Simulation summary

crystal  space group  case  functional  formation energy per atom [eV per atom]
CaAu3Al2  P6/mmm  -  r2SCAN meta-GGA  -0.6
intermetallic Pd2VGa  I4/mmm  -  DFT (PBE)  -0.4
2H-tungsten sulfoselenide  -  -  r2SCAN+rVV10  -0.8
Ni3Bi2S2 (nickel bismuth sulfide)  Cmcm  nonmagnetic calculation  r2SCAN meta-GGA  -0.3
intermetallic Fe3Os2  R-3m  -  r2SCAN meta-GGA  0.1
lithium orthoantimonate  P2/c  -  HSE06 hybrid DFT  -1.9
Cl5 O1 Sb1  P-1  -  r2SCAN+D4  -0.7
GdAgAl3  I4mm  -  r2SCAN meta-GGA  -0.4
Li5CoCl8 (lithium cobalt chloride)  Immm  -  PBE+U  -1.6
Cs2PtO2 (cesium platinum oxide)  I4/mmm  -  r2SCAN+rVV10  -1.2
FrFeSn2O6  P-1  -  r2SCAN meta-GGA  -1.7
S4 Si1 Zn2  I-42m  -  r2SCAN meta-GGA  -0.9
intermetallic Lu2Pd2Tl  P4/mbm  -  r2SCAN meta-GGA  -0.8
LaTe3  Cmcm  -  optB86b-vdW  -1.1
PrPtSi (praseodymium platinum silicide)  P63/mmc  -  DFT (PBE)  -1.1
LiLa2VO6 (lithium lanthanum vanadium oxide)  P21/c  -  r2SCAN meta-GGA  -3.2